A15 Mo3Sn (space group Pm-3n), at 600 K by DFT (r2SCAN) -> median mean free path of heat carriers 20 nm, median speed of heat-carrying phonons 2.6 km s⁻¹, median lifetime of the phonons responsible for heat conduction 6.9 ps
BaSnV2O8 (space group P-3), at 300 K by DFT (r2SCAN) -> median mean free path of heat carriers 1.5 nm, median speed of heat-carrying phonons 2.0 km s⁻¹, median lifetime of the phonons responsible for heat conduction 0.81 ps
monoclinic Cd₂P₃I (space group C2/c, No. 15), at 300 K by DFT (r2SCAN) -> median mean free path of heat carriers 49 nm, median speed of heat-carrying phonons 1.9 km s⁻¹, median lifetime of the phonons responsible for heat conduction 27 ps
monoclinic BaSr₅S₆ (space group C2/m, No. 12), at 300 K by r²SCAN+rVV10 -> median mean free path of heat carriers 67 nm, median speed of heat-carrying phonons 2.5 km s⁻¹, median lifetime of the phonons responsible for heat conduction 25 ps
monoclinic LiPrO₂ (space group P2₁/c, No. 14), at 300 K by DFT (r2SCAN) -> median mean free path of heat carriers 24 nm, median speed of heat-carrying phonons 3.2 km s⁻¹, median lifetime of the phonons responsible for heat conduction 6.9 ps
monoclinic Sr₂BiScO₆ (space group P2₁/c, No. 14), at 600 K by DFT (r2SCAN) -> median mean free path of heat carriers 25 nm, median speed of heat-carrying phonons 3.1 km s⁻¹, median lifetime of the phonons responsible for heat conduction 5.7 ps
tetragonal BaZnTiSe₄ (space group P4/nbm, No. 125), at 300 K by r²SCAN+rVV10 -> median mean free path of heat carriers 20 nm, median speed of heat-carrying phonons 1.7 km s⁻¹, median lifetime of the phonons responsible for heat conduction 12 ps
monoclinic Ag₃(AsO₄)₂ (space group P2₁/c, No. 14), at 300 K by DFT (r2SCAN) -> median mean free path of heat carriers 17 nm, median speed of heat-carrying phonons 1.9 km s⁻¹, median lifetime of the phonons responsible for heat conduction 8.8 ps